fluorinated α-phase Al2O3(0001) with 10.2 F per square nanometre, reaction Al* + 3 F* + pyridine(g) → Al vacancy + AlF3(py)(g) (py = pyridine) at a top Al atom (originally bonded to 3 F and 3 O), in a rebuilt form of the surface, 1.37 nm² cell by HSE06-D3(BJ)//r²SCAN+rVV10 (remark: not checked against measurements; the starting site has a lower form; the surface has many rebuilt forms, and lower ones may exist) → net reaction energy per atom removed 2.60 eV
(111) surface of SrF2, reaction Sr* + 2 F* + Hacnac(g) → Sr vacancy + SrF(acnac)(g) + HF(g) (acnac = 4-iminopent-2-en-2-olate) at a top Sr atom (originally bonded to 7 F), 1.29 nm² cell by r²SCAN+rVV10 (remark: this method missed its lab check on which materials etch) → net reaction energy per atom removed 6.75 eV
bulk crystalline LiF (Fm-3m), etch reaction LiF(s) + NMe3(g) → LiF(NMe3)(g) by rev-vdW-DF2//r²SCAN+rVV10 (remark: only r2SCAN+rVV10 has a lab check's verdict) → net reaction energy per atom removed 1.91 eV
bulk crystalline ZrO2 (P21/c), etch reaction ZrO2(s) + 4 Hacac(g) → Zr(acac)4(g) + 2 H2O(g) by rev-vdW-DF2//r²SCAN+rVV10 (remark: only r2SCAN+rVV10 has a lab check's verdict) → net reaction energy per atom removed 0.05 eV
bulk crystalline NiO (Fm-3m), etch reaction NiO(s) + 2 HCOOH(g) → Ni(HCOO)2(g) + H2O(g) by HSE06-D3(BJ)//r²SCAN+rVV10 (remark: only r2SCAN+rVV10 has a lab check's verdict; another spin state is close in energy) → net reaction energy per atom removed 1.38 eV
bulk NiCl2 (R-3m), etch reaction NiCl2(s) + en(g) → NiCl2(en)(g) (en = ethylenediamine) by ωB97M-V//r²SCAN+rVV10 (remark: only r2SCAN+rVV10 has a lab check's verdict) → net reaction energy per atom removed 0.28 eV
(10-14) surface of CoCl2, reaction Co* + 2 Cl* + NMe3(g) → Co vacancy + CoCl2(NMe3)(g) at a top Co atom (originally bonded to 5 Cl), 1.49 nm² cell by r²SCAN+rVV10 (remark: not checked against measurements) → net reaction energy per atom removed 1.41 eV
β-ZrF4(-111), reaction Zr* + 4 F* + Hhfac(g) → Zr vacancy + ZrF3(hfac)(g) + HF(g) at a top Zr atom (originally bonded to 6 F), 1.80 nm² cell by HSE06-D3(BJ)//r²SCAN+rVV10 (remark: r2SCAN+rVV10 missed its lab check on which materials etch) → net reaction energy per atom removed 2.35 eV
amorphous HfF4, reaction Hf* + 4 F* + 2 HCl(g) → Hf vacancy + HfF2Cl2(g) + 2 HF(g) at a top Hf atom (originally bonded to 6 F), 1.39 nm² cell by HSE06-D3(BJ)//r²SCAN+rVV10 (remark: r2SCAN+rVV10 missed its lab check on which materials etch; one site of one small amorphous model) → net reaction energy per atom removed 2.97 eV
glassy AlOF, reaction Al* + 3 F* + SiH4(g) → Al vacancy + AlHF2(g) + SiH3F(g) at a top Al atom (originally bonded to 4 F and 2 O), in a rebuilt form of the surface, 1.39 nm² cell by ωB97M-V//r²SCAN+rVV10 (remark: r2SCAN+rVV10 missed its lab check on which materials etch; one site of one small amorphous model) → net reaction energy per atom removed 5.80 eV
α-AlF3(01-12) with one added AlF3 unit, reaction Al* + 3 F* + 2 PMe3(g) → AlF3(PMe3)2(g) at the added Al atom (originally bonded to 5 F), 1.92 nm² cell by r²SCAN+rVV10 (remark: not checked against measurements) → net reaction energy per atom removed 1.18 eV
clean (10-10) facet of wurtzite-structure ZnO, reaction Zn* + 2 HCl(g) + N2H4(g) → Zn vacancy holding 2 H + ZnCl2(N2H4)(g) at a top Zn atom (originally bonded to 3 O), 1.34 nm² cell by r²SCAN+rVV10 (remark: not checked against measurements) → net reaction energy per atom removed -2.20 eV
bulk crystalline GaF3 (R-3c), etch reaction GaF3(s) + H(Me2amd)(g) → GaF2(Me2amd)(g) + HF(g) (Me2amd = N,N'-dimethylacetamidinate) by rev-vdW-DF2//r²SCAN+rVV10 (remark: only r2SCAN+rVV10 has a lab check's verdict) → net reaction energy per atom removed 1.54 eV
In2O3 (bixbyite), (111) surface, no adsorbates, reaction In* + 3 HCl(g) + 2 pyridine(g) → In vacancy holding 3 H + InCl3(py)2(g) (py = pyridine) at a top In atom (originally bonded to 5 O), 1.78 nm² cell by HSE06-D3(BJ)//r²SCAN+rVV10 (remark: not checked against measurements) → net reaction energy per atom removed -3.72 eV
ZnF2(110), reaction Zn* + 2 F* + 2 Si(CH3)3(OCH3)(g) → Zn vacancy + Zn(OCH3)2(g) + 2 SiF(CH3)3(g) at a top Zn atom (originally bonded to 5 F), 1.65 nm² cell by HSE06-D3(BJ)//r²SCAN+rVV10 (remark: r2SCAN+rVV10 missed its lab check on which materials etch) → net reaction energy per atom removed 3.34 eV
chlorinated (-111)-oriented slab of monoclinic HfO2 with 9.2 × 10¹⁴ chlorine atoms per cm², reaction Hf* + 4 Cl* + 2 HBr(g) → Hf vacancy + HfCl2Br2(g) + 2 HCl(g) at a top Hf atom (originally bonded to 4 O and 3 Cl), 1.31 nm² cell by HSE06-D3(BJ)//r²SCAN+rVV10 (remark: r2SCAN+rVV10 missed its lab check on which materials etch; includes the strain of a crowded layer; may include a rearrangement of the surface) → net reaction energy per atom removed 1.84 eV
bulk crystalline LaCl3 (P63/m), etch reaction LaCl3(s) + PMe3(g) → LaCl3(PMe3)(g) by RPBE//r²SCAN+rVV10 (remark: only r2SCAN+rVV10 has a lab check's verdict) → net reaction energy per atom removed 0.67 eV
(001) surface of SnF4, reaction Sn* + 4 F* + CH4(g) → Sn vacancy + SnF3(CH3)(g) + HF(g) at a top Sn atom (originally bonded to 6 F), 1.65 nm² cell by rev-vdW-DF2//r²SCAN+rVV10 (remark: r2SCAN+rVV10 missed its lab check on which materials etch) → net reaction energy per atom removed 3.49 eV
surface-fluorinated bixbyite Y2O3(111) (F coverage: 3.1 atoms/nm²), reaction Y* + 3 F* + 2 Hacac(g) → Y vacancy + YF(acac)2(g) + 2 HF(g) at a top Y atom (originally bonded to 3 O and 3 F), 1.94 nm² cell by ωB97M-V//r²SCAN+rVV10 (remark: r2SCAN+rVV10 missed its lab check on which materials etch) → net reaction energy per atom removed 7.65 eV
bulk LaF3 (P-3c1), etch reaction LaF3(s) + 3 HNMe2(g) → La(NMe2)3(g) + 3 HF(g) by HSE06-D3(BJ)//r²SCAN+rVV10 (remark: only r2SCAN+rVV10 has a lab check's verdict) → net reaction energy per atom removed 8.76 eV
Cu(111) (one adatom), reaction Cu* + 2 Htfac(g) → Cu(tfac)2(g) + H2(g) (tfac = trifluoroacetylacetonate) at the added Cu atom (originally bonded to 3 Cu), 1.37 nm² cell by RPBE//r²SCAN+rVV10 (remark: not checked against measurements) → net reaction energy per atom removed 0.43 eV
Co(0001) (one adatom), reaction Co* + PF3(g) → Co(PF3)(g) at the added Co atom (originally bonded to 3 Co), 1.31 nm² cell by RPBE//r²SCAN+rVV10 (remark: not checked against measurements; another spin state is close in energy) → net reaction energy per atom removed 2.32 eV
bulk crystalline CuCl2 (C2/m), etch reaction CuCl2(s) + HI(g) → CuClI(g) + HCl(g) by rev-vdW-DF2//r²SCAN+rVV10 (remark: only r2SCAN+rVV10 has a lab check's verdict; its electronic state is in doubt) → net reaction energy per atom removed 1.12 eV
bulk crystalline YF3 (Pnma), etch reaction YF3(s) + 2 H2(g) → YH2F(g) + 2 HF(g) by r²SCAN+rVV10 → net reaction energy per atom removed 9.70 eV
Rh(111) (one adatom), reaction Rh* + 2 HCl(g) + 2 PMe3(g) → RhCl2(PMe3)2(g) + H2(g) at the added Rh atom (originally bonded to 3 Rh), 1.55 nm² cell by r²SCAN+rVV10 (remark: not checked against measurements; r2SCAN+rVV10's magnetism here may be an artefact) → net reaction energy per atom removed -3.35 eV
SnO2(110) (rutile, fluorinated, F coverage 9.3 nm⁻²), reaction Sn* + 4 F* + 3 SiCl4(g) → Sn vacancy + SnFCl3(g) + 3 SiFCl3(g) at a top Sn atom (originally bonded to 5 O and 1 F), 1.29 nm² cell by rev-vdW-DF2//r²SCAN+rVV10 (remark: r2SCAN+rVV10 missed its lab check on which materials etch; sensitive to the slab's thickness) → net reaction energy per atom removed 2.11 eV
(100) surface of β-ZrF4 with one ZrF4 unit added, reaction Zr* + 4 F* + 2 SiCl4(g) → ZrF2Cl2(g) + 2 SiFCl3(g) at the added Zr atom (originally bonded to 6 F), 1.54 nm² cell by RPBE//r²SCAN+rVV10 (remark: r2SCAN+rVV10 missed its lab check on which materials etch) → net reaction energy per atom removed -0.65 eV
bulk MgCl2 (R-3m), etch reaction MgCl2(s) + 2 HBr(g) → MgBr2(g) + 2 HCl(g) by rev-vdW-DF2//r²SCAN+rVV10 (remark: only r2SCAN+rVV10 has a lab check's verdict) → net reaction energy per atom removed 2.26 eV
bare CaO(100), reaction Ca* + 2 Hacac(g) → Ca vacancy holding 2 H + Ca(acac)2(g) at a top Ca atom (originally bonded to 5 O), 1.37 nm² cell by HSE06-D3(BJ)//r²SCAN+rVV10 (remark: r2SCAN+rVV10 missed its lab check on which materials etch) → net reaction energy per atom removed -0.32 eV
Ru(0001) (one adatom), reaction Ru* + 3 Hhfac(g) → Ru(hfac)3(g) + 1.5 H2(g) at the added Ru atom (originally bonded to 3 Ru), 1.57 nm² cell by r²SCAN+rVV10 (remark: not checked against measurements) → net reaction energy per atom removed -1.33 eV
fluorinated β-Ga2O3 (010) surface with an F coverage of 11.6 nm⁻², reaction Ga* + 3 F* + CO(g) → Ga vacancy + GaF3(CO)(g) at a top Ga atom (originally bonded to 3 F and 2 O), 1.37 nm² cell by ωB97M-V//r²SCAN+rVV10 (remark: not checked against measurements; the surface is metastable, as it has a lower form) → net reaction energy per atom removed 4.40 eV